DFT results

Within PBE, trigonal Sr4HgSnS6 (P-3m1, no. 164) is found to have a density of 4.525 g/cm^3, an average nearest-neighbor distance of 2.962 angstrom, a unit cell dimension a of 4.240 angstrom, a c of 20.32 angstrom and a Sr-site bond length averaged over the 6 nearest neighbours of 3.007 angstrom.
Cd3Pb5O8 (Imm2) was studied in PBE+D3(BJ), where its density equals 8.177 g/cm^3, its average nearest-neighbor distance equals 2.273 angstrom, its unit cell dimension a equals 5.908 angstrom, its length of lattice vector b equals 5.955 angstrom, its c equals 17.33 angstrom and its Pb-site bond length averaged over the 4 nearest neighbours equals 2.362 angstrom.
TiW (Cmmm) was studied in PBE, where its density equals 11.90 g/cm^3, its average nearest-neighbor distance equals 2.748 angstrom, its unit cell dimension a equals 3.174 angstrom, its length of lattice vector b equals 4.542 angstrom, its c equals 4.487 angstrom and its W-site bond length averaged over the 14 nearest neighbours equals 2.942 angstrom.
Within LDA, tetragonal Ba2TiSnO6 (P4mm, no. 99) is found to have a density of 6.786 g/cm^3, an average nearest-neighbor distance of 2.121 angstrom, a unit cell dimension a of 5.673 angstrom, a c of 4.085 angstrom and a Ba-site bond length averaged over the 8 nearest neighbours of 2.833 angstrom.